Crystal & Space group & Case & Theory & Remark & Result \\
\hline
4H-SiC & P63mc, No. 186 & Sn_C, 4H polytype, hexagonal (h) C site, charge +2, no free-carrier scattering, averaged over directions & PBEsol (partly with r2SCAN force constants) + T-matrix and Boltzmann transport & the same calculation in r2SCAN missed its lab check on dopants that give free carriers; the defect's scattering is probably a little low; rough, as it's largely extrapolated to long waves; rough, as its electronic state depends on the k-points; the force constants are rough; sensitive to a small gap between the defect's levels & κ_lat(300 K) at a defect concentration of 1×10²¹ cm⁻³ 29.5 W/m-K \\
c-BN & - & Mg_B, charge +1, 2 unpaired electrons, no free-carrier scattering, 1e20 defects/cm³ & PBEsol (partly with r2SCAN force constants) + T-matrix and Boltzmann transport & the same calculation in r2SCAN missed its lab check on dopants that give free carriers; leaves out scattering by the defect's spin or reorientation; rough, as its spin state depends on the k-points & lattice thermal conductivity at 300 K with defect scattering from the mass difference only 614 W/m-K \\